formula, space group, system, method, result
trigonal GaInPAs, P3m1, -, PET-MAD-S 1.6 (machine-learned potential), bulk modulus 64 GPa
Ga4SeS3, P3m1, -, PBE+D3(BJ), lattice constant a 3.632 Å; lattice constant c 15.51 Å; density 4.254 g/cm³; mean distance to the nearest neighbour 2.375 Å; shortest distance from Ga to its first shell of neighbours 2.352 Å; longest distance from Ga to its first shell of neighbours 2.447 Å
monoclinic SnGeSi5C5, Cm, "(001) in-plane biaxial strain of +2%, no out-of-plane cell relaxation", GFN1-xTB (tight binding), density of states within about 0.4 eV of the Fermi level 0.190 states/eV per atom
trigonal Sn7Si, P3m1, "(0001) biaxial strain, ε = -1.5%", SCAN, "energy relative to the unstrained cell 5.093 meV/atom; mean in-plane stress, positive in tension -1.664 GPa"
HfPd2, I4/mmm, -, GGA-PBE, volume 17.2 Å³ per atom
monoclinic PtFeGe2, P21, -, GGA-PBE, shortest distance from Fe to its first shell of neighbours 2.424 Å; longest distance from Fe to its first shell of neighbours 2.684 Å
tetragonal Ni8CoFe2Mn, P4/mmm, [001] axis strained uniaxially by -1.5%, MEAM (force field), volume 11.2 Å³ per atom
tetragonal SnRuPb2O6, I4/m, -, GGA-PBE, net moment 0.20 μB per atom